Simulation summary

Task: estimate the RPBE ΔSCF on r2SCAN+rVV10 geometries result for a surface Mo atom (bonded to 14 Mo, and to N of the adsorbate; 3.3 Å below the adsorbate-free surface's top heavy atom) beside reacted NF3 (split into N (on Mo) and 3 × F (on Mo)) on Mo(110), with half a layer of O in threefold hollows (2×1) (coverage 0.89 per nm²) (remark: its lab check passed, but had no case like this; other products may be lower).
Answer: binding energy Eb of the molybdenum 3d5/2 level with respect to the Fermi energy after calibration to one experimental line 228.01 eV and Mo 3d5/2 binding energy shift relative to the substrate peak 0.12 eV